First-principles data

Co on S's site in free-standing monolayer 2H-WS2; rev-vdW-DF2 (remark: not checked against measurements); formation energy when neutral (from hcp Co and α-S) 4.23 eV
S-substitutional Sn in freestanding ML 1T-HfS2; HSE (remark: depends on the cell's size; not checked against measurements); formation energy when neutral (from α-Sn and α-S) 4.57 eV
free-standing InSe monolayer with an N adatom; rev-vdW-DF2 (remark: the same atoms are lower as another defect; not checked against measurements); E^f[D^0] with N2(g) as the reservoir 3.55 eV
Nb_Mo defect in freestanding single-layer 2H-MoS2 at −2% biaxial strain; rev-vdW-DF2 (remark: not checked against measurements); neutral-defect formation energy versus bcc Nb and bcc Mo -0.07 eV
S-substitutional Se in freestanding ML 1T-SnS2; r2SCAN+rVV10 (remark: a lower bound, as the guest's own compounds aren't counted; not checked against measurements); formation enthalpy of the neutral defect in the Sn-rich limit, with the Se chemical potential set by solid Se -0.53 eV; formation enthalpy of the neutral defect in the S-rich limit, with the Se chemical potential set by solid Se 0.16 eV
substitutional O on the Te site in freestanding 2H-MoTe2 monolayer; rev-vdW-DF2 (remark: not checked against measurements); E_f(q = 0), O2 gas and solid Te references -1.95 eV
tin–nitrogen-vacancy complex, with tin on the boron sublattice, in a free-standing hexagonal BN monolayer; r2SCAN+rVV10 (remark: depends on the cell's size; not checked against measurements); formation energy when neutral (from α-Sn, α-B and N2 gas) 8.66 eV
an adatom of O on free-standing monolayer 2H-WSe2; r2SCAN+rVV10 (remark: the same atoms are lower as another defect; not checked against measurements); E^f[D^0] with O2(g) as the reservoir 0.44 eV
Ru on Pd's site in free-standing monolayer PdSe2 (pentagonal); rev-vdW-DF2 (remark: not checked against measurements); formation energy when neutral (from hcp Ru and fcc Pd) 2.03 eV
Se-substitutional F in freestanding ML 1T-HfSe2; r2SCAN+rVV10 (remark: depends on the cell's size; a lower bound, as the guest's own compounds aren't counted; not checked against measurements); energy of formation when neutral, hafnium-rich, taking fluorine from F2 gas -4.46 eV; energy of formation when neutral, selenium-rich, taking fluorine from F2 gas -2.25 eV
Sn-substitutional In in freestanding ML 1T-SnSe2; HSE (remark: a lower bound, as the guest's own compounds aren't counted; not checked against measurements); formation enthalpy of the neutral defect in the Sn-rich limit, with the In chemical potential set by solid In 0.64 eV; formation enthalpy of the neutral defect in the Se-rich limit, with the In chemical potential set by solid In -0.57 eV
OH-substituted 1T-PtSe2 single layer, OH on the Se sublattice, free-standing; r2SCAN+rVV10 (remark: a lower bound, as the guest's own compounds aren't counted; not checked against measurements); E_f (q = 0), Pt-rich, μ_O from O2 gas and μ_H from H2 gas -1.02 eV; E_f (q = 0), Se-rich, μ_O from O2 gas and μ_H from H2 gas -0.49 eV
substitutional In on the Se site in freestanding 2H-MoSe2 monolayer; r2SCAN+rVV10 (remark: not checked against measurements); E_form of the neutral defect relative to elemental solid In and solid Se 2.93 eV
Ga_S in free-standing monolayer GaS; r2SCAN+rVV10 (remark: not checked against measurements); E_form of the neutral defect relative to elemental solid Ga and α-S 3.96 eV; zero-charge formation energy in Ga-rich growth conditions 2.49 eV; zero-charge formation energy in S-rich growth conditions 5.42 eV
Mo substituting for an inner N atom in freestanding single-layer MoSi2N4; HSE (remark: not checked against measurements); formation energy when neutral (from bcc Mo and N2 gas) 6.98 eV
I-for-P substitution in suspended monolayer black phosphorus; r2SCAN+rVV10 (remark: depends on the cell's size; not checked against measurements); formation energy when neutral (from solid I and black P) 1.41 eV; formation energy when neutral (with P from the monolayer itself and the rest from the elements) 1.51 eV
Pd at the S site of monolayer PdS2 in the pentagonal phase (free-standing); rev-vdW-DF2 (remark: not checked against measurements); formation energy when neutral (from fcc Pd and α-S) 2.00 eV; zero-charge formation energy in S-rich growth conditions 2.58 eV; zero-charge formation energy in Pd-rich growth conditions 1.71 eV
Zr-substitutional Cr in freestanding ML 1T-ZrS2; r2SCAN+rVV10 (remark: depends on the cell's size; not checked against measurements); formation energy when neutral (from bcc Cr and hcp Zr) 3.93 eV